Computed values

r²SCAN+rVV10 gives tsumoite (bismuth monotelluride) a hyperbolic bandwidth of 0.00 eV, a chroma C* of 4, a CIE 1976 lightness (L*) of 87, a color coordinate a* of -1, a colour coordinate b* of -4 and a flat-surface solar absorptance of 37 %. r2SCAN gives La3Ir (Pnma) a hyperbolic bandwidth of 0.00 eV, a chroma C* of 9, a CIE 1976 lightness (L*) of 79, a color coordinate a* of 4, a colour coordinate b* of 8 and a smallest principal value of ħω_p of 2.01 eV. r2SCAN predicts that Co$_{14}$FeGe (P4/mmm) has a hyperbolic bandwidth of 0.00 eV, a color coordinate a* of -2, a smallest principal value of ħω_p of 4.59 eV, an intermediate principal plasma energy normalized to the largest of 0.96, a flat-surface solar absorptance of 30 % and a −ε′/ε″ (555 nm) of 0.50. r²SCAN+rVV10 predicts that HfRb$_8$S$_4$ (F$\bar{4}$3m) has a hyperbolic bandwidth of 0.00 eV, a chroma C* of 29, a CIE 1976 lightness (L*) of 32, a color coordinate a* of -6, a colour coordinate b* of 28 and a flat-surface solar absorptance of 73 %. r2SCAN gives La4In3 (I4/mmm) a hyperbolic bandwidth of 0.00 eV, a chroma C* of 3, a CIE 1976 lightness (L*) of 82, a color coordinate a* of -1, a colour coordinate b* of 3 and a smallest principal value of ħω_p of 1.64 eV. r2SCAN gives Mo$_4$GaO$_6$ (P4/mbm) a hyperbolic bandwidth of 0.11 eV, a chroma C* of 10, a CIE 1976 lightness (L*) of 66, a color coordinate a* of 10, a colour coordinate b* of 3 and a smallest principal value of ħω_p of 1.58 eV. r2SCAN gives Al$_5$Mg$_7$La (Imm2) a hyperbolic bandwidth of 0.00 eV, a chroma C* of 1, a CIE 1976 lightness (L*) of 90, a color coordinate a* of 0.00, a colour coordinate b* of 1 and a smallest principal value of ħω_p of 4.01 eV. r2SCAN gives IrYO$_5$ (C2/c) a hyperbolic bandwidth of 0.58 eV, a chroma C* of 15, a CIE 1976 lightness (L*) of 65, a color coordinate a* of -5, a colour coordinate b* of 15 and a smallest principal value of ħω_p of 1.14 eV. r2SCAN gives rock-salt yttrium monotelluride a hyperbolic bandwidth of 0.00 eV, a chroma C* of 44, a CIE 1976 lightness (L*) of 61, a color coordinate a* of 17, a colour coordinate b* of 41 and a smallest principal value of ħω_p of 5.86 eV. r2SCAN predicts that delta-tantalum mononitride has a hyperbolic bandwidth of 0.00 eV, a chroma C* of 2, a CIE 1976 lightness (L*) of 96, a color coordinate a* of 2, a smallest principal value of ħω_p of 10.99 eV and an intermediate principal plasma energy normalized to the largest of 1. r²SCAN+rVV10 gives Bi17Te2 (R-3m) a hyperbolic bandwidth of 0.00 eV, a chroma C* of 4, a CIE 1976 lightness (L*) of 89, a color coordinate a* of 1, a colour coordinate b* of -4 and a smallest principal value of ħω_p of 1.61 eV. r2SCAN gives V$_4$NbB$_6$ (Cmmm) a hyperbolic bandwidth of 0.00 eV, a chroma C* of 3, a CIE 1976 lightness (L*) of 77, a color coordinate a* of 0.00, a colour coordinate b* of 3 and a smallest principal value of ħω_p of 3.79 eV. r2SCAN gives CsNdCuTe3 (P21/m) a hyperbolic bandwidth of 0.39 eV, a chroma C* of 10, a CIE 1976 lightness (L*) of 57, a color coordinate a* of -1, a colour coordinate b* of 10 and a smallest principal value of ħω_p of 0.20 eV. r2SCAN predicts that NiY$_3$LaTe$_4$ (R3m) has a hyperbolic bandwidth of 0.00 eV, a chroma C* of 6, a CIE 1976 lightness (L*) of 61, a color coordinate a* of -6, a colour coordinate b* of -1 and a smallest principal value of ħω_p of 4.79 eV. r2SCAN predicts that ordered Sc$_2$Hf$_{0.5}$Ti$_{0.5}$N$_3$ (C2) has a hyperbolic bandwidth of 0.00 eV, a chroma C* of 23, a CIE 1976 lightness (L*) of 40, a color coordinate a* of 10, a colour coordinate b* of -21 and a smallest principal value of ħω_p of 5.06 eV. r2SCAN predicts that Tc$_2$CrTi (Fm$\bar{3}$m) has a hyperbolic bandwidth of 0.00 eV, a chroma C* of 3, a CIE 1976 lightness (L*) of 84, a color coordinate a* of -1, a colour coordinate b* of 2 and a smallest principal value of ħω_p of 3.03 eV.